DFT results

Crystal & System & Method & Result \\
\hline
L21 FeCo$_{2}$Ga & under 4.5 GPa & PBEsol+SOC & average DOS within approximately ±0.2 eV of the Fermi level 0.321 states/eV per atom; largest atomic spin magnetic moment 2.713 μB; magnitude of the largest atomic orbital magnetic moment 0.051 μB \\
chalcopyrite ZnSiAs$_{2}$ & (110) biaxial strain, ε = -1.2% & r²SCAN & atomic volume 21 Å^3/atom \\